Compound & Space group & Theory & Incompressibility [GPa] \\
\hline
LaPdAs & F-43m, no. 216 & PET-OMat-S (machine-learned potential) & 86 \\
NbMoAg2Al4 & P-4m2, no. 115 & PBEsol & 140 \\